ScInAl$_2$N$_4$ in P2/m (at 4 GPa) was studied in MVS, where its computed minimum direct band gap equals 2.418 eV.